| Compound | Symmetry | System | Functional | Remark | Result |
|---|---|---|---|---|---|
| Ti₆BSi₂ | P-62m | -0.8% biaxial strain in the (0001) plane | DFT-r2SCAN | - | DOS near EF (about ±0.2 eV) 0.582 states/eV per atom; E(ε) − E(0) 1.879 meV atom⁻¹; mean biaxial stress (tension positive) -2.607 GPa |
| VHfS₄ | - | 2D form | r2SCAN+rVV10 | - | DOS near EF (about ±0.2 eV) 0.286 states/eV per atom; spin polarisation in the vicinity of the Fermi level 91.96 %; largest atomic spin magnetic moment 1.247 μB |
| Ti₃SrBa₂O₉ | Cmmm | at 20 GPa | GLLB-SC | - | average electron effective mass 0.68 m_0 |
| Bi₂CuAgLi₄ | R3m | - | DFT-r2SCAN | - | DOS near EF (about ±0.2 eV) 0.022 states/eV per atom |
| Ga₄PAs₂Sb | Pmm2 | - | PET-OMat-S (machine-learned potential) | - | lowest ω_opt(Γ) (< 0 if imaginary) 57.63 cm⁻¹ |
| YScAlN3 | P3m1 | +1% biaxial strain in the (0001) plane | DFT-PBEsol | - | out-of-plane strain ε⊥ for the (0001) orientation -0.458 % |
| ZnGeTe₂ | R-3m | - | DFT-PBE | - | DOS near EF (about ±0.2 eV) 0.307 states/eV per atom; average vF 6.914 10⁵ m/s |
| Ti₂PbBaO₆ | Imm2 | - | DFT-PBE | - | longest Ti–neighbour distance in the first coordination sphere 2.016 Å |
| Al₇Ru₂Nb₃ | Fmmm | - | DFT-r2SCAN | - | lattice parameter a 5.470 Å; b-axis lattice constant 8.194 Å; unit-cell parameter c 16.53 Å; mass per unit volume 6.003 g cm⁻³; mean distance to the closest neighbouring atom 2.728 Å; min. Al–1NN distance 2.735 Å |
| HFeO₂ | Pmn2₁ | +6.75% shear strain between [100] and [001] | rSCAN | - | calculated energy band gap 0.0 eV |
| Sn₂S₃Se | P3m1 | at 2 GPa | PBE+D3(BJ) | doubtful | static dielectric constant ε0 18 |
| Li2CSe3 | C2/m | - | HSE06@PBE | doubtful: the step to a band edge, which was taken from another method's bands, may not hold here | calculated energy band gap 1.0 eV |